According to ωB97M-V/SMD//B3LYP-D4 with no outer waters, the aqueous equilibrium [WOF6]²⁻ + HF ⇌ [WF7(OH)]²⁻ (remark: not checked against measurements, and ωB97M-V/SMD's mean absolute error on binding constants is 8.1 log units) has a logarithmic equilibrium constant log K at 25 °C of -15.8 and a standard Gibbs energy of reaction (Δ_rG°) at 25 °C of 90.1 kJ/mol.
According to PBE0-D3(BJ)/SMD//B3LYP-D4 with 12 explicit outer waters, [SiO(OH)3]⁻ + C6H6O2 = [Si(C6H4O2)(OH)3]⁻ + H2O (aqueous) (ligand, in any protonation state: catecholate) (remark: not checked against measurements, and ωB97M-V/SMD's mean absolute error on binding constants is 1.8 log units) has a logarithmic equilibrium constant log K at 25 °C of -0.1.